First-principles data

| compound | space group | case | functional | quadrupole coupling eQVzz/h of ⁶⁷Zn [MHz] | field-gradient asymmetry η | net spin on the atom (in its Voronoi cell) [electrons] | net s spin on the atom (in its PAW sphere) [electrons] | net p spin on the atom (in its PAW sphere) [electrons] |
|---|---|---|---|---|---|---|---|---|
| wurtzite ZnO | P63mc | Cr on Zn's site, charge +1, spin 3/2, about Cs symmetry, nucleus: Zn with 4 O at 1.95 to 2.05 Å, 3.21 Å from the atom with the most spin | HSE06 | 15.8 | 0.16 | 0.002 | 0.001 | 0.001 |